We ran rev-vdW-DF2//r²SCAN+rVV10 on the reaction O(surface) + 2 HBr(g) → 2 Br(surface) + H2O(g) on initially bare monoclinic HfO2 (-111) surface after exchanging 5.3 O nm⁻² for 2 Br apiece (1.31 nm² cell) (remark: not checked against measurements; a rebuilt layer, which a real surface needn't reach) and found that its mean reaction energy (from zero up to this coverage) is -0.77 eV and its mean reaction energy (from 3.1 per nm² up to this coverage) is 0.23 eV.